crystal, symmetry, system, theory, remark, result
amorphous indium-zinc oxide (1:5 In:Zn), -, "O atom (neighbours Zn at 1.95 Å (which has 4 O), Zn at 1.96 Å (4 O), Zn at 1.96 Å (3 O), Zn at 2.08 Å (4 O); 2.51 Å from the defect) at interstitial H (charge 0; as H on metal; nearest metals Zn at 1.7 Å, Zn at 1.7 Å, Zn at 2.4 Å, Zn at 2.7 Å and Zn at 2.8 Å)", r2SCAN, a learned potential made the glass; this form is never the stable one in HSE06, site-projected s spin magnetisation (PAW sphere) 0.002 electrons; p-projected spin density integrated over the atomic PAW sphere 0.063 electrons
"monoclinic ZrO2 of space group P21/c doped with Gd (6.25% of cation sites) and Ge (3.12% of cation sites), compensated by vacancies on 1.56% of O sites", -, "0 GPa, Zr29Gd2GeO63 quasirandom supercell, single configuration", PBEsol, not checked against measurements, mean high-frequency relative permittivity 5.18
gas-phase dissociative ionization e⁻ + (SiMeCl2)2 → SiMeCl2⁺ + SiMeCl2 + 2 e⁻, -, "parent molecule: 1,1,2,2-tetrachloro-1,2-dimethyldisilane", PBE0-D3(BJ)//ωB97X-D3(BJ), not checked against measurements, thermochemical threshold at 0 K 10.59 eV
Pt in place of one Co atom 0.9 Å below the Co/Si-terminated CoSi(100) surface, -, -, BEEF-vdW on rescaled rev-vdW-DF2 geometries, the same calculation in rev-vdW-DF2 missed its lab check on pure metals, segregation energy ΔE_seg referenced to a like site 4.3 Å beneath the surface (negative values favour this site) -0.73 eV
Si0.5Ge0.5(100)-(2×1) with one H per dimer atom, -, "etch step (*Ge)2(*SiH)GeH + H2O(g) → (*Ge)2GeH(OH) + *SiH2 (H2O breaking the Ge-Si dimer bond), periodic surface cell, 1.22 nm² in area", RPBE//r2SCAN+rVV10, not checked against measurements; one random arrangement of the alloy, E_ads of the reactant prior to reaction (more negative = stronger binding) 0.10 eV; ΔE from the separated reactants to the product 0.32 eV
aqueous cleavage of the Si-O bond of SiH(SiH3)2-OH (a cluster model of silicon) by HF2⁻, -, "3 additional explicit water molecules, 1 M etchant, associative mechanism", ωB97M-V/C-PCM//B3LYP-D4, this method missed its lab check; the change with temperature is unreliable, log10 of the per-bond transition state theory rate in s⁻¹ at 80 °C in 1 M etchant 3.5
cubic copper (Cu), Fm-3m, "S_i diffusion, at 1 bar S2, assuming a dilute solution and no compound formation", r2SCAN + harmonic transition-state theory, "not checked against measurements; the small cell strains the saddle, raising its energy", log₁₀ of the permeability Φ (atoms m⁻¹ s⁻¹) at 100 °C -19.0; log₁₀ of the permeability Φ (atoms m⁻¹ s⁻¹) at 400 °C -2.5; log₁₀ of the permeability Φ (atoms m⁻¹ s⁻¹) at 800 °C 5.2
*Al(CH3)Cl2 → *Al(CH3)Cl + *Cl on RuAl(100) (Al-terminated), -, -, optB88-vdW//rev-vdW-DF2, this method puts whole depositions too far uphill, energy of reaction with all species adsorbed separately 0.45 eV
reaction GeBrI3(g) + e⁻ → GeBrI2(g) + I⁻(g), -, -, r2SCAN-D4//ωB97X-D3(BJ), not checked against measurements, thermochemical threshold at 0 K -0.79 eV
4H-SiC (P63mc) at a substitutional Ge doping level of 7.6×10²⁰/cm³ (1.56% of C lattice sites), -, "uncharged dopants in a regular array, each on a quasi-cubic site next to 4 silicon atoms, r2SCAN lattice as before doping, 3m symmetry at the dopant, SOC ignored", r2SCAN, "not checked against measurements; another form is close in energy, and other methods may prefer it", "change in CBM energy due to doping, with the host atom cores as reference -0.021 eV; spectral weight retained by the conduction band edge 81 %; Ge character at the bottom of the conduction band 1.1 %"
monoclinic zirconium oxide, -, Ar_i center, r2SCAN, -, "nearest-neighbour Ar–O distance, charge state -1 2.41 angstrom"
trigonal silicon dioxide (SiO2), P3121, "alpha-quartz form, [10-1-1] tensile test, cell otherwise relaxed", RPBE, "the same calculation in r2SCAN missed its lab check; the structure may change to another form before the highest stress; the functionals may not fail in the same way; the indices depend on the axes' setting, which may be turned 180° about c from the usual one", "theoretical tensile strength, taken at the first true-stress peak 42.0 GPa"
amorphous form of InGaZnO4, -, "O atom (bonded to 1 In, 1 Ga and 1 Zn; 2.78 Å from the defect) at interstitial H (charge -1; as a hydroxyl; nearest metals Ga at 2.5 Å, In at 2.7 Å, In at 2.9 Å, In at 2.9 Å and Zn at 3.0 Å)", r2SCAN, "such values missed their lab check; a learned potential made the glass; it may ionize in a larger cell; metals trap two of the electrons, and in HSE06 such forms are almost never as stable as charge +1; includes a lasting rearrangement of the glass", C_Q(¹⁷O) 4.66 MHz; asymmetry parameter η of the electric field gradient tensor 0.19
amorphous InGaZnO_x (In/Ga/Zn molar ratio 3/1/2), -, "Zn atom (bonded to 5 O; 3.59 Å from the defect) at an O vacancy (charge 0; the missing O was bonded to 2 In and 1 Ga; nearest metals In at 1.7 Å, In at 2.3 Å, Ga at 2.4 Å, Ga at 3.1 Å and Zn at 3.5 Å)", r2SCAN, not checked against measurements; a learned potential made the glass; it may ionize in a larger cell; with the core hole its sign may differ, "Zn 1s BE shift (initial state only) vs. mean Zn BE of the defect-free film -0.12 eV; Zn 1s binding energy shift in the initial-state approximation, relative to the same atom without the defect -0.15 eV"
the gas-phase dissociative ionization e⁻ + LaF2 → LaF + F⁺ + 2 e⁻, -, -, B2GP-PLYP-D3(BJ)//ωB97X-D3(BJ), not checked against measurements, thermochemical threshold at 0 K 23.96 eV
"short-circuited metal-insulator-metal stack (metal: Mo(110), insulator: wurtzite Al0.75Sc0.25N(0001))", -, "t = 8 cation layers, ordered zigzag chains of minority cations, bcc Mo strained to film, monodomain, abrupt interfaces", RPBE on r2SCAN+rVV10 geometries, the same calculation in r2SCAN+rVV10 missed its lab check; the electrode is strained by up to 6.3%; includes any change in the interface's bonding, electron barrier with polarization pointing away from the electrode minus that with it pointing toward the electrode -0.75 eV